Simulation summary

Nb2Co2GaBi [I-42d] | PBEsol | harmonic mean of the directional hole effective masses: 0.684 mₑ | Voigt–Reuss–Hill shear modulus: 81.12 GPa | Young's modulus (Voigt–Reuss–Hill average): 209.4 GPa | C11: 297.8 GPa | C12: 103.7 GPa | C13: 101.1 GPa